Calculated properties

2H-MoSe$_{2}$, titanium in an interstitial position (Ti$_{\mathrm{i}}$) by DD-RSH-CAM (remark: this charge state isn't settled) -> nearest-neighbour Ti–Se distance, charge state +2 2.60 Å, nearest-neighbour Ti–Se distance, charge state 0 2.59 Å, nearest-neighbour Ti–Se distance, charge state -1 2.58 Å